Computed values

* Ta4NbMo7 (space group I4/mmm): BEEF-vdW (remark: doubtful) mixing energy relative to TaMo2 and TaNb2 in the P4/mmm structure -33.37 meV/atom